First-principles data

1. reaction HF + GeH(OH)(SiH₃)₂ → GeHF(OH)(SiH₃) + SiH₄ in aqueous solution, un-ionized molecules at 1 M in pure water, without explicit solvation: ωB97M-V/C-PCM//B3LYP-D4 (remark: checked against only a few measurements) ΔG_rxn at 25 °C -65.5 kJ mol⁻¹
2. reaction of SiF₃(CH(SiH₃)₂) with HF in water to yield SiF₄ and SiH₃(CH₂SiH₃), un-ionized molecules at 1 M in pure water, without explicit solvation: r2SCAN-D4/SMD//B3LYP-D4 (remark: checked against only a few measurements; the continuum hydrates HF too weakly) ΔG_rxn at 25 °C -102.7 kJ mol⁻¹